With r²SCAN+rVV10 shifted to the HSE06 gap, we obtain for monoclinic RbAgAu2S2 (C2/m) a calculated blueshift of the absorption onset from the bandgap of 0.41 eV, an E_onset (direct absorption, α = 10/μm) of 3.15 eV, a coefficient of direct absorption for 589 nm light of 0.00 per μm and an ideal solar conversion efficiency of a 0.5 micron thick PV cell without phonon-assisted absorption of 8.5 %.

Calculations on monoclinic Mg3Sc2UN6 (C2/m) with r²SCAN shifted to the HSE06 gap yield a calculated blueshift of the absorption onset from the bandgap of 0.18 eV, an E_onset (direct absorption, α = 10/μm) of 3.72 eV, a coefficient of direct absorption for 589 nm light of 0.00 per μm and an ideal solar conversion efficiency of a 0.5 micron thick PV cell without phonon-assisted absorption of 5.7 %.

Calculations on monoclinic Na2PaSnTe4 (P2/m) with r²SCAN+rVV10 shifted to the HSE06 gap yield a calculated blueshift of the absorption onset from the bandgap of 0.15 eV, an E_onset (direct absorption, α = 10/μm) of 1.18 eV, a coefficient of direct absorption for 589 nm light of 0.76 per μm and an ideal solar conversion efficiency of a 0.5 micron thick PV cell without phonon-assisted absorption of 24.6 %.

With r²SCAN+rVV10 shifted to the HSE06 gap, we obtain for AgGeF6 (C2/m) a calculated blueshift of the absorption onset from the bandgap of 0.72 eV, an E_onset (direct absorption, α = 10/μm) of 3.33 eV, a coefficient of direct absorption for 589 nm light of 0.00 per μm and an ideal solar conversion efficiency of a 0.5 micron thick PV cell without phonon-assisted absorption of 4.8 %.

With r²SCAN shifted to the HSE06 gap, we obtain for Li7N2H (R-3m) a calculated blueshift of the absorption onset from the bandgap of 0.77 eV, an E_onset (direct absorption, α = 10/μm) of 2.83 eV, a coefficient of direct absorption for 589 nm light of 0.00 per μm and an ideal solar conversion efficiency of a 0.5 micron thick PV cell without phonon-assisted absorption of 8.5 %.

With r²SCAN+rVV10 shifted to the HSE06 gap, we obtain for monoclinic PtSnSe4 (C2/m) a calculated blueshift of the absorption onset from the bandgap of 0.62 eV, an E_onset (direct absorption, α = 10/μm) of 1.75 eV, a coefficient of direct absorption for 589 nm light of 32 per μm and an ideal solar conversion efficiency of a 0.5 micron thick PV cell without phonon-assisted absorption of 16.0 %.

With r²SCAN+rVV10 shifted to the HSE06 gap, we obtain for WMo2Te4Se2 (P3m1) a calculated blueshift of the absorption onset from the bandgap of 0.90 eV, an E_onset (direct absorption, α = 10/μm) of 1.67 eV, a coefficient of direct absorption for 589 nm light of 32 per μm and an ideal solar conversion efficiency of a 0.5 micron thick PV cell without phonon-assisted absorption of 6.3 %.

Calculations on rhombohedral ErPuI6 (R-3) with r²SCAN+rVV10 shifted to the HSE06 gap (remark: 4f levels left out) yield a calculated blueshift of the absorption onset from the bandgap of 0.29 eV, an E_onset (direct absorption, α = 10/μm) of 4.57 eV, a coefficient of direct absorption for 589 nm light of 0.00 per μm and an ideal solar conversion efficiency of a 0.5 micron thick PV cell without phonon-assisted absorption of 5.1 %.

With r²SCAN shifted to the HSE06 gap, we obtain for rhombohedral SrRhF6 (R-3) a calculated blueshift of the absorption onset from the bandgap of 0.13 eV, an E_onset (direct absorption, α = 10/μm) of 2.39 eV, a coefficient of direct absorption for 589 nm light of 0.00 per μm and an ideal solar conversion efficiency of a 0.5 micron thick PV cell without phonon-assisted absorption of 4.6 %.

With r²SCAN+rVV10 shifted to the HSE06 gap, we obtain for triclinic As2Se2Cl (P-1) a calculated blueshift of the absorption onset from the bandgap of 0.12 eV, an E_onset (direct absorption, α = 10/μm) of 2.61 eV, a coefficient of direct absorption for 589 nm light of 0.00 per μm and an ideal solar conversion efficiency of a 0.5 micron thick PV cell without phonon-assisted absorption of 15.6 %.

With r²SCAN shifted to the HSE06 gap, we obtain for tetragonal Hf2FePtSb2 (I-42d) a calculated blueshift of the absorption onset from the bandgap of 0.41 eV, an E_onset (direct absorption, α = 10/μm) of 2.22 eV, a coefficient of direct absorption for 589 nm light of 1.4 per μm and an ideal solar conversion efficiency of a 0.5 micron thick PV cell without phonon-assisted absorption of 16.6 %.

Calculations on trigonal AgPd2S3 (P-3m1) with r²SCAN shifted to the HSE06 gap yield a calculated blueshift of the absorption onset from the bandgap of 0.27 eV, an E_onset (direct absorption, α = 10/μm) of 0.95 eV, a coefficient of direct absorption for 589 nm light of 31 per μm and an ideal solar conversion efficiency of a 0.5 micron thick PV cell without phonon-assisted absorption of 13.7 %.

With r²SCAN+rVV10 shifted to the HSE06 gap, we obtain for RhSeBr (P21/m) a calculated blueshift of the absorption onset from the bandgap of 0.12 eV, an E_onset (direct absorption, α = 10/μm) of 2.28 eV, a coefficient of direct absorption for 589 nm light of 7.1 per μm and an ideal solar conversion efficiency of a 0.5 micron thick PV cell without phonon-assisted absorption of 23.7 %.

With r²SCAN shifted to the HSE06 gap, we obtain for Sm3(BO3)S3 (P-1) (remark: 4f levels left out) a calculated blueshift of the absorption onset from the bandgap of 0.55 eV, an E_onset (direct absorption, α = 10/μm) of 4.17 eV, a coefficient of direct absorption for 589 nm light of 0.00 per μm and an ideal solar conversion efficiency of a 0.5 micron thick PV cell without phonon-assisted absorption of 6.0 %.

With r²SCAN shifted to the HSE06 gap+SOC, we obtain for monoclinic Sr3BiP (P21/c) a calculated blueshift of the absorption onset from the bandgap of 0.35 eV, an E_onset (direct absorption, α = 10/μm) of 1.50 eV, a coefficient of direct absorption for 589 nm light of 21 per μm and an ideal solar conversion efficiency of a 0.5 micron thick PV cell without phonon-assisted absorption of 18.1 %.

With r²SCAN+rVV10 shifted to the HSE06 gap, we obtain for Ba2BeNpS5 (Cmc21) a calculated blueshift of the absorption onset from the bandgap of 0.10 eV, an E_onset (direct absorption, α = 10/μm) of 3.33 eV, a coefficient of direct absorption for 589 nm light of 0.00 per μm and an ideal solar conversion efficiency of a 0.5 micron thick PV cell without phonon-assisted absorption of 8.4 %.